Computed values

| compound | space group | system | method | remark | result |
|---|---|---|---|---|---|
| elementary step cyclo[C(CHCH2)CH(O)CHCHCH]* + O* -> cyclo[C(CHCH)CH(O)CHCHCH]* + OH* on the Rh(100) surface | - | - | harmonic transition-state theory on rev-vdW-DF2 | this method missed its lab check on barriers | log10 k_fwd (s⁻¹ per site, unit coverages) at 200 °C 0.1; log10 k_fwd (s⁻¹ per site, unit coverages) at 300 °C 2.2; log10 k_fwd (s⁻¹ per site, unit coverages) at 400 °C 3.7; lg(k_rev/s⁻¹) at 300 °C, site-normalised, unit coverages 2.4 |
| Ru(acac)3* → Ru(CH3C(O)CHC(CH2)O)(acac)2* + H* on C2H5-modified Ru(0001) (C2H5 coverage 3.1 nm⁻²) | - | 1.59 nm² cell, acac: acetylacetonate | r²SCAN+rVV10//rev-vdW-DF2 | the same calculation in rev-vdW-DF2 missed its lab check on clean surfaces' barriers | activation barrier relative to the adsorbed reactant 0.53 eV; ETS(covered) − ETS(clean), both relative to the gas phase 1.04 eV |
| RhSi | Pnma | Ta diffusion via vacancies, Rh sublattice, paired with V_Rh, lattice parameters b < a < c | PBEsol on r²SCAN geometries | not checked against measurements; may not be converged with the cell's size | solute–vacancy binding energy (positive = attractive) 0.38 eV |
| unsupported (010) nanosheet comprising 6 cationic layers of orthorhombic Pca21-ZrO2 | - | Ps ∥ c, 2×1 supercell, clean faces, 1 Ti-for-Zr substitution(s) per 54 Å², located in the surface cation layer | r²SCAN+rVV10 | not checked against measurements | mean Δ bond vector, doped vs undoped, in cation layer 1 from the dopant-side face 0.12 angstrom; mean Δ bond vector, doped vs undoped, in cation layer 2 from the dopant-side face 0.05 angstrom; mean Δ bond vector, doped vs undoped, in cation layer 3 from the dopant-side face 0.01 angstrom; mean Δ bond vector, doped vs undoped, in cation layer 4 from the dopant-side face 0.01 angstrom; mean Δ bond vector, doped vs undoped, in cation layer 5 from the dopant-side face 0.00 angstrom; mean Δ bond vector, doped vs undoped, in cation layer 6 from the dopant-side face 0.00 angstrom |
| glassy La2Si2O7 | - | reaction Si-O + NH3 → Si-NH2 + H-O of one molecule with one Si-O bond, at one 1.62 Å bond picked for a low transition state, with the attacked Si bonded to 4 O, and the leaving O to 1 Si and 2 La at angles of 85° and 125° to the bond, with the molecule beside it, before it reacts | r²SCAN+rVV10 | a learned potential made the glass; other bonds change too | net Bader charge of the silicon atom under attack 3.20 e; partial charge (Bader) on the leaving O -1.56 e; Bader charge of the molecule-derived N -1.31 e; Bader charge of the transferred hydrogen 0.46 e |
| hexagonal La2O3 | P-3m1 | Sr on La's site next to interstitial H, charge 0, C1 symmetry, local vibrational mode: the highest of 3, mainly a stretch of O-H | PBEsol at r²SCAN's lattice | rough, as the stretch pulls hard on its neighbours | ω_harm 3260 cm^-1 |
| bismuth adatom on iridium (100) | - | - | transition-state theory on PBEsol with r²SCAN+rVV10's prefactor | the same calculation in r2SCAN+rVV10 missed its lab check on barriers | hopping rate per path in the easiest direction at 25 °C 8.3e-05 s⁻¹; hopping rate per path in the easiest direction at 100 °C 0.16 s⁻¹; hopping rate per path in the easiest direction at 250 °C 880 s⁻¹; hopping rate per path in the easiest direction at 400 °C 100000 s⁻¹ |
| HfZrO4 | Pc | Si on Hf's site next to W on Hf's site, polar orthorhombic phase, Hf and Zr in alternate (001) planes, charge 0, spin 1, about C1 symmetry | r²SCAN on HSE06 geometries | - | net spin magnetization summed over all Hf sites 0.03 electrons; net spin magnetization summed over all O sites 0.42 electrons; net spin magnetization summed over all Si sites 0.00 electrons; net spin magnetization summed over all W sites 1.44 electrons; net spin magnetization summed over all Zr sites 0.10 electrons |
| hydroxylated bixbyite In2O3(111) (3.4 bridging OH nm⁻²) | - | reaction O-H* + ZrCp(NMe2)3 → O-Zr(C5H5)(NMe2)2* + HNMe2 (first ligand exchange), 1.78 nm² surface cell | RPBE//r²SCAN+rVV10 | r2SCAN+rVV10 missed its lab check on barriers; a barrierless path may exist | activation energy from the adsorbed state -0.01 eV; saddle-point energy relative to the separated reactants 1.32 eV; reverse reaction barrier relative to the adsorbed product state 0.29 eV |
| amorphous In-Zn oxide (In:Zn = 2:1) | - | O atom (of a hydroxyl; neighbours In at 2.22 Å (which has 5 O), In at 2.30 Å (5 O), In at 2.44 Å (6 O); H at 0.975 Å; 0.98 Å from the defect) at two interstitial H from a split H2 (charge 0; as one H on metal and a hydroxyl; the metals nearest to either H are Zn at 1.7 Å, In at 2.1 Å, In at 2.6 Å, In at 2.8 Å and In at 2.9 Å) | r²SCAN | not checked against measurements; a learned potential made the glass; with the core hole its sign may differ | initial-state oxygen 1s core-electron binding energy minus its mean value in the film without defects 1.04 eV; O 1s binding energy shift in the initial-state approximation, relative to the same atom without the defect 1.53 eV |
| N on Ge's site with added H near the interface of pseudomorphic Si0.5Ge0.5 on Si(001) | - | distance from interface 1 into the Si0.5Ge0.5: 3.1 Å | HSE | one site in one model; the passivant doesn't stay bonded at the defect | total spin moment in charge state -2 0.00 Bohr magnetons |
| one additional N atom incorporated in an amorphous Ru70Ta30 matrix | - | in one cell, at the highest saddle of the easiest endless path, with nearby atoms Ru 1.99, Ru 2.07, Ru 2.07, Ta 2.09, Ta 2.09, Ta 2.66 Å away | r²SCAN | a learned potential made the glass; no mode is imaginary here, as the unstable one also moves the host | vibration frequency of the softest of the three nitrogen modes in a static host 269 cm^-1; median of the three nitrogen vibration frequencies in the frozen-host approximation 522 cm^-1; vibration frequency of the stiffest of the three nitrogen modes in a static host 581 cm^-1 |
| reaction Mo((CH3)3CN)2(N(CH3)2)2* → Mo(CH3C(CH2)(CH3)N)((CH3)3CN)(N(CH3)2)2* + H* on Si-terminated Mo3Si(110) | - | - | harmonic transition-state theory on optB88-vdW//rev-vdW-DF2 | the same calculation in rev-vdW-DF2 missed its lab check on barriers | log10 kf(200 °C) in s⁻¹ -4.9; log10 kf(300 °C) in s⁻¹ -1.8; log10 kf(400 °C) in s⁻¹ 0.5 |
| monoclinic HfO2 | P2_1/c | nearest-neighbor V_O–Nb_Hf pair, charge -1, spin 1, on the O site with 4 Hf at a mean 2.20 Å, about C1 symmetry, nucleus: O with 2 Hf at 2.00 to 2.07 Å and 1 Nb at 2.14 Å, 2.14 Å from the atom with the most spin | HSE | - | integrated p spin density inside the atomic PAW sphere 0.015 electrons |
| reaction Ni(CH3CH(CH3)NCHCHNC(CH3)CH3)* → Ni* + CH3CH(CH3)NCHCHNC(CH3)CH3* on Ni/Si-terminated NiSi(010) (axes b < a < c) | - | - | optB88-vdW//rev-vdW-DF2 | this method puts whole depositions too far uphill | ΔEr (each adsorbed species calculated separately) -0.14 eV |
| tetragonal (P42/nmc) HfO2 with Mg on 6.25% of the cation sites and compensating vacancies on 3.12% of the O sites | - | clamped to the polar phase's (111) plane at +2% biaxial strain, in its own lowest orientation, one quasi-random Hf30Mg2O62 cell | LDA | the same calculation in r2SCAN+rVV10 missed its lab check; the tetragonal cell is distorted, and is tetragonal only on average | ΔE relative to the polar Pca2_1 film -8.8 meV per formula unit |
| the transition state of the gas-phase protolysis SiHCl3 + HBr → SiHBrCl2 + HCl | - | singlet path | ωB97X-D3(BJ) | - | bond-forming H···Cl distance 1.40 angstrom; Mayer bond order of the forming H-Cl bond 0.68 |
| interstitial H near the interface of SiO2 on relaxed Si0.25Ge0.75(001) | - | amorphous SiO2 layer, 2.8 Å away from interface 2, bonded to 1 germanium when the charge is +1 and to 1 hydrogen when it is -1 | HSE | one site in one model; its depth differs with its charge | total spin moment in charge state +1 0.00 Bohr magnetons; d_min of the H atom (bond to Ge, q = +1) 1.526 angstrom; IAO charge of the H atom, charge state +1 0.00 e |
| an extra Ni atom in amorphous SiOCN with 11% H | - | charge +2, Fermi level at mid-gap, mean over cells' lowest sites | r²SCAN | not checked against measurements; the glass is a bond-switching model | incorporation energy with respect to bulk Ni 4.29 eV; E_sol vs. isolated Ni atom -0.30 eV |
| Pd at the Σ9 symmetric tilt grain boundary with [1-10] tilt axis and (114) habit plane in fcc Cu | - | substituting for Cu on the boundary plane, one solute atom per 1.08 nm² | r²SCAN | this method missed its lab check | E_seg vs. substitutional solute in bulk Cu (E_seg < 0: segregation favored) 0.05 eV |
| α-cristobalite SiO2(101) terminated by 4.9 non-geminal single silanol groups per nm² | - | reaction O-AlMe2* + O3 → O-AlMe(OOOMe)* (oxidant's insertion; following O-H* + AlMe3 → O-AlMe2* + CH4; the grafted Al is bonded to one O and one OH of the surface), 1.63 nm² surface cell | ωB97M-V//r²SCAN+rVV10 | not checked against measurements; a barrierless path may exist; a lower path may exist; one determinant describes ozone poorly; the surface has already gained unpaired spins | activation energy from the adsorbed state -0.09 eV; Ea,overall (largest energy increase from any state to a later one) 0.00 eV |
| amorphous phase of In-Ga-Zn-O with 4:1:1 cation stoichiometry | - | In atom (neighbours O at 2.11, 2.21, 2.22 and 2.23 Å; H at 1.80 Å; nearest metal In at 3.29 Å; 1.8 Å from the defect) at interstitial H (charge -1; as H on metal; nearest metals In at 1.8 Å, In at 3.1 Å, In at 3.4 Å, In at 3.5 Å and In at 3.5 Å) | r²SCAN ΔSCF | not checked against measurements; a learned potential made the glass; usually not the lowest form at this charge; without the cell's charged background, about 0.2 eV higher per unit of positive charge | XPS chemical shift ΔEb of the In 3d level relative to its mean in the defect-free film -0.28 eV |
| exit-channel complex of the gas-phase WBr5 + GeH3 → WBr4 + GeH3Br abstraction | - | triplet spin state | ωB97X-D3(BJ) | - | entropy difference ΔS vs. free reactants (298 K, 1 bar) -149.6 J/(mol K); overall charge on the first reactant's atoms by Hirshfeld (stockholder) partitioning -0.21 e; fragment spin population of reactant 1 1.99 |
| amorphous phase of In-Ga-Zn-O with 1:2:1 cation stoichiometry | - | O atom (bonded to 1 In, 2 Ga and 1 Zn; 2.91 Å from the defect) at interstitial H (charge +1; as a hydroxyl; nearest metals Ga at 2.3 Å, Ga at 2.4 Å, In at 2.8 Å, Ga at 2.9 Å and In at 3.0 Å) | HSE06 on r²SCAN geometries | such values missed their lab check; a learned potential made the glass; includes a lasting rearrangement of the glass | ¹⁷O quadrupolar coupling constant C_Q 2.12 MHz |
| gas-phase dissociative ionization e⁻ + ZrCp(NMe2)3 → ZrCp(NMe2)2 + NMe2⁺ (rearranged) + 2 e⁻ | - | - | B2GP-PLYP-D3(BJ)//ωB97X-D3(BJ) | not checked against measurements | thermodynamic threshold (T = 0 K) 9.41 eV |
| bare (001) surface of monoclinic ZrO2 | - | etch step F2(g) → 2 F (each on 2 Zr), with the surface's Zr-O and O-O formed, and Zr-O parted (F2 breaking its F-F bond), 1.07 nm² surface cell | r²SCAN+rVV10 | not checked against measurements; other bonds change too; the surface is metastable, as it has a lower form | product energy with respect to the separated reactants -6.22 eV |
| the aqueous cleavage of the Ti-N bond of Ti(NH2)3-NHTi(NH2)3 (a cluster model of a nitrogen-rich nitride of Ti) by HCl | - | 3 further explicit waters, etchant at 1 mol/L, its parts already together, direct path with no adduct | PBE0-D3(BJ)/SMD//B3LYP-D4 | this method missed its lab check; includes the metal's uptake of water; the metal may hold too few waters; forms with a further bridge, which can be much lower, were left out | relative Gibbs energy of the pre-reactive complex (25 °C, separated reactants as zero) -417.2 kJ mol⁻¹; free energy barrier to Ti–N bond breaking measured from the isolated reactants at 25 °C -349.6 kJ mol⁻¹; relative free energy of the product complex (PC) at 25 °C, with the sum of the isolated reactants set to zero -391.8 kJ mol⁻¹ |
| amorphous phase of In-Ga-Zn-O with 2:1:2 cation stoichiometry | - | O atom (neighbours Zn at 2.05 Å (which has 4 O), In at 2.08 Å (4 O), In at 2.10 Å (6 O), In at 2.17 Å (5 O); 2.25 Å from the defect) at an O vacancy (charge +2; the missing O was bonded to 1 In and 3 Zn; nearest metals Zn at 1.9 Å, Zn at 2.4 Å, Zn at 2.4 Å, In at 2.6 Å and Zn at 3.1 Å) | r²SCAN ΔSCF | not checked against measurements; a learned potential made the glass; without the cell's charged background, about 0.2 eV higher per unit of positive charge | XPS chemical shift ΔEb of the O 1s level relative to its mean in the defect-free film 0.56 eV |
| gaseous TaO(OMe)2 | - | name: dimethoxooxotantalum | binary-encounter-Bethe (BEB) theory on G0W0 levels//ωB97X-D3(BJ) | not checked against measurements | total electron ionization cross section at 50 eV 14.8 Å²; total electron ionization cross section at 70 eV 16.0 Å²; total electron ionization cross section at 100 eV 15.9 Å²; total electron ionization cross section at 200 eV 13.1 Å²; total electron ionization cross section at 500 eV 7.92 Å²; total electron ionization cross section at 1000 eV 4.86 Å² |
| amorphous InGaZnO4 with 6.9 OH per nm² | - | band of the symmetric C-H stretch of CH3 bonded to Al (one mode per cell) at the reacting site before the step O-AlMe(OiPr)* + H2O → O-Al(OH)(OiPr)* + CH4 (earlier: AlMe2(OiPr) monomer binds at O-H and loses Me as CH4), 1.2 nm² cell | GGA-PBEsol | not checked against measurements; one small patch, and a learned potential made the glass | IIR per cell (E ⊥ surface) 5.4 km/mol |
| clean (110) face of GaAs | - | reaction Sb(CH3)3(g) → Sb(CH3)2* + CH3* (dissociative adsorption; Sb(CH3)2 goes to the As atom and CH3 to the Ga atom) at two top atoms that face each other across a trough (bare Ga and bare As), 1.35 nm² surface cell | HSE06-D3(BJ)//r²SCAN+rVV10 | r2SCAN+rVV10 missed its lab check on barriers; a higher saddle may lie on the way | activation energy from the adsorbed state 1.62 eV; saddle-point energy relative to the separated reactants 0.21 eV; reverse barrier 1.20 eV |
| an intermediate of the gas-phase protolysis SiH2INH2 + NH3 → SiH2(NH2)2 + HI | - | singlet, whose only reacting bonds are the old H-N and the new Si-N | ωB97X-D3(BJ) | - | H-I bond distance (bond that forms during the reaction) 2.26 angstrom; Mayer bond order of the new H–I bond made by the reaction 0.34 |